## monoclinic hafnium titanium selenide HfTi3Se8 (#12), at 0.5 GPa
DFT-r2SCAN results
density of states within about 0.4 eV of the Fermi level: 0.200 states/eV per atom

## cubic lithium tantalum ruthenium silicide LiTaRuSi (#216)
SG4 results
energy of formation: -0.53 eV/atom